Computed values

According to PET-OMAD-S (machine-learned potential), AgInSe2 (R-3m) (+2% uniaxial strain along [11-20], other dimensions held) has a strain-induced change in total energy of 2.726 meV/atom and a uniaxial stress (tension positive) of 1.964 GPa.